DFT results

Crystal & Space group & Method & Refractive index at 589 nm (at 28° from a) & Refractive index at 589 nm (at 16° from b) & Refractive index at 589 nm (at 18° from c) \\
\hline
C$_{10}$H$_{10}$BrNO$_3$S & P$\bar{1}$, No. 2 & r2SCAN+rVV10 shifted to the HSE06 gap & 1.59 & 1.92 & 1.98 \\